- α-cristobalite SiO$_2$(101) with mixed OSiMe3/OH termination (2.4 and 2.4 nm⁻², respectively), etch step (*O)Si(CH3)3 + HCl(g) → (*O)SiCl(CH3)2 + CH4(g) (HCl replacing CH3), surface unit cell of 1.63 nm²: r2SCAN+rVV10 (remark: this method missed its lab check on barriers) energy barrier from the adsorbed state 1.77 eV, ΔE$_{TS}$ (relative to the separated reactants) 1.28 eV, reverse activation energy from the adsorbed products 2.72 eV, effective activation energy E$_a$,eff (largest uphill climb from any state to a later one, desorption included) 1.77 eV